Simulation summary

Cd2SeTe in P3m1, +0.8% biaxial strain in the (0001) plane
functional: PBEsol
remark: without LO-TO splitting
maximum zone-center phonon frequency (no LO-TO splitting): 175 cm^-1